{"compound": "SiC", "space_group": "P6_3mc", "system": "magnesium replacing silicon at the carbon-core 90° Shockley partial basal dislocation, 4H polytype, Burgers vector 1/3⟨1-100⟩, line along ⟨11-20⟩, glide plane (0001), core structure: glide set, with the double-period reconstruction, one defect per 12.3 Å of line", "method": "DFT (r2SCAN)", "remark": "not checked against measurements", "transition level above the bulk valence band (0/-1, at the core) [eV]": 0.91, "transition level above the bulk valence band (-1/-2, at the core) [eV]": 1.24, "transition level above the bulk valence band (+1/0, in the bulk) [eV]": 0.06, "transition level above the bulk valence band (0/-1, in the bulk) [eV]": 0.43, "transition level above the bulk valence band (-1/-2, in the bulk) [eV]": 0.89}
{"compound": "GaAs", "space_group": "F-43m", "system": "Cu substituting for Ga at the Ga core of an intrinsic (vacancy-type) Frank partial, b = 1/3⟨111⟩, line direction ⟨110⟩, stacking fault on (111), lowest-energy core structure found, one defect per 16.0 Å of dislocation line", "method": "DFT (r2SCAN)", "remark": "not checked against measurements", "transition level above the bulk valence band (0/-2, at the core) [eV]": 0.61, "transition level above the bulk valence band (+1/0, in the bulk) [eV]": 0.01, "transition level above the bulk valence band (0/-1, in the bulk) [eV]": 0.12, "transition level above the bulk valence band (-1/-2, in the bulk) [eV]": 0.40}
{"compound": "AlN", "space_group": "P63mc", "system": "interstitial N at the threading screw (c-type) dislocation, Burgers vector [0001], line along [0001], lowest core structure found, one defect per 10.0 Å of line", "method": "DFT (r2SCAN)", "remark": "not checked against measurements", "transition level above the bulk valence band (+1/-1, at the core) [eV]": 1.94, "transition level above the bulk valence band (+1/0, in the bulk) [eV]": 1.67, "transition level above the bulk valence band (0/-1, in the bulk) [eV]": 2.13, "transition level above the bulk valence band (-1/-3, in the bulk) [eV]": 4.38}
{"compound": "InP", "space_group": "F-43m", "system": "arsenic on the indium sublattice at the P-core 30° Shockley partial dislocation, Burgers vector 1/6⟨112⟩, line along ⟨110⟩, glide plane (111), core structure: glide set, with its core atoms paired along the line, one defect per 16.7 Å of line", "method": "DFT (r2SCAN)", "remark": "not checked against measurements", "transition level above the bulk valence band (+2/+1, in the bulk) [eV]": 0.32, "transition level above the bulk valence band (+1/0, in the bulk) [eV]": 0.64}